According to MS-PBEl, Ag2CdGeSe4 (space group I-4) has a theoretical smallest direct gap of 0.319 eV. According to r²SCANh, ScIn2N3 (space group Immm) has a theoretical smallest direct gap of 2.489 eV.